Simulation summary

compound & symmetry & system & functional & remark & result \\
\hline
orthorhombic BaCuScSe3(130) slab & Cmcm, no. 63 & Cu termination above Ba, from the bulk band edges & r²SCAN & - & conduction band minimum below the vacuum level 3.0 eV \\
triclinic C8H13CdCl2N5O4 & P-1, no. 2 & vacancy on the Cl sublattice (V_Cl), Wyckoff 2i, at 0.49 0.65 0.1 in direct coordinates & HSE06 & - & (+/-) level relative to the valence band maximum 3.04 eV; (+/-) level's depth below the conduction band minimum 1.41 eV \\
cubic PtSnTe(210) slab & P2_13, no. 198 & Te termination above Pt, from the bulk band edges & r²SCAN & - & conduction band minimum below the vacuum level 4.7 eV \\
orthorhombic Ca2Ge(100) slab & - & Ca termination above Ca and 2 Ge & r²SCAN & - & directionally averaged tensile surface stress 1.1 N/m \\
BiRu2O6 & P-31m & (0001) surface, ending in half a plane of Bi over 3 O & r²SCAN & - & directionally averaged tensile surface stress -0.2 N/m \\
SrAl2GeO6 & C2/c & interstitial O & HSE06 & - & (2+/+) level relative to the valence band maximum 0.42 eV; (2+/+) level's depth below the conduction band minimum 5.19 eV; (+/0) level relative to the valence band maximum 0.53 eV; (+/0) level's depth below the conduction band minimum 5.08 eV; (0/2-) level relative to the valence band maximum 2.86 eV; (0/2-) level's depth below the conduction band minimum 2.75 eV \\
ZnGeAsP & I-42d, no. 122 & random solid solution & HSE06 & - & calculated energy band gap 1.6 eV \\
SnB2O3F2 & P31m & Sb on Sn's site, in the growth that favours it most & r2SCAN+rVV10 with HSE06 band edges & further charges may be stable & midgap formation energy 1.09 eV \\
ullmannite-type IrSbS(110) slab & - & S termination above Ir & r²SCAN & - & Δz of surface S (positive away from the slab center) -0.24 Å \\
rhombohedral Ba3In(BO3)3(11-20) slab & R-3, no. 148 & half a plane of Ba2O2 termination above Ba & r²SCAN & - & energy of filled surface states above the top of the valence band 0.30 eV; directionally averaged tensile surface stress 0.6 N/m \\
SiSeS & Cmmm & Fe on Si's site & r2SCAN+rVV10 with HSE06 band edges & further charges may be stable & ZPL energy for electron capture by the 0 charge state 1.98 eV; Franck–Condon relaxation energy on electron trapping by the 0 charge state 0.40 eV; mean phonon energy ħω for electron capture at q = 0 36 meV; lower bound on the HR factor for electron capture at charge 0 11.2; classical electron capture barrier ΔEb (initial charge 0) 1.54 eV; PL peak position for radiative electron capture by the 0 charge state 1.57 eV \\
orthorhombic Ca2Al2O5 & Ima2, no. 46 & N incorporated on the O sublattice (N_O), Wyck. 8c, x/a = 0.14, y/b = 0.06, z/c = 0.48 & r2SCAN with HSE06 band edges & further charges may be stable & number of unpaired electrons in the +2 charge state 1; number of unpaired electrons in the 0 charge state 1; number of unpaired electrons in the -1 charge state 0.00 \\